DFT results

We ran DFT (r2SCAN) on LaCoPoO6 (P312) and found that its elastic constant C33 is 180.3 GPa, its elastic constant C44 is 58.13 GPa, its Poisson's ratio (Hill average) is 0.328, its longitudinal speed of sound in a polycrystal is 5.662 km/s, its transverse speed of sound in a polycrystal is 2.867 km/s and its elastic Debye temperature is 400.6 K.

We ran DFT (PBEsol) on a neutral nickel-on-gallium antisite defect in MgRuNiGa (F-43m) (simulation box of 32 atoms) and found that its density of states within about 0.4 eV of the Fermi level is 0.600 states/eV per atom.

We ran DFT (r2SCAN) on Rb2PtAs2 (100) (Cmcm) (13.2 Å thick) and found that its surface energy is 0.28 J/m2.

We ran DFT (r2SCAN) on Pd5Ni (101) (P4/mmm) (7.9 Å thick) and found that its density of states within about 0.2 eV of the Fermi level is 1.058 states/eV per atom, its spin polarisation near the Fermi level is -61.82 % and its largest spin moment on one atom is 1.236 μB.

When the (010) surface of Ag4CuIn (Amm2) (7.4 Å film) is calculated with hybrid DFT (HSE06), the density of states within about 0.2 eV of the Fermi level is 0.263 states/eV per atom.

We ran DFT (PBEsol) on gallium incorporated on the germanium sublattice in CdGeO3 perovskite (Pnma) (site fraction 1/8) and found that its calculated widest gap near the Fermi level is 1.307 eV and its calculated gap between filled and empty levels is 0.000 eV.

When the (001) surface of Ti2Se (C2/m) (9.1 Å film) is calculated with HISS, the work function is 3.38 eV.

When ordered Ba0.5Sr0.5Te (P4/mmm) is calculated with DFT (r2SCAN), the energy of formation is -2.06 eV/atom.

We ran hybrid DFT (HSE06) on Al substituting for Cd (next to 4 S) in Cd2Zn3S3Se2 (R3m) (25% Al) (remark: doubtful: the run may have ended in a false, metastable or unconverged electronic or spin state) and found that its calculated widest gap near the Fermi level is 0.487 eV.

We ran DFT (PBEsol) on FeBi2HfO6 (010) (P21/c) (6.0 Å thick) and found that its calculated band gap is 0.62 eV.

When MnFe2Pt8 (C2/m) is calculated with DFT (r2SCAN), the density of states within about 0.4 eV of the Fermi level is 0.697 states/eV per atom, the spin polarisation near the Fermi level is -19.16 % and the largest spin moment on one atom is 4.147 μB.

When K2HgCl4 (C2/m) is calculated with DFT (PBEsol), the mean electron mass is 0.45 m_e.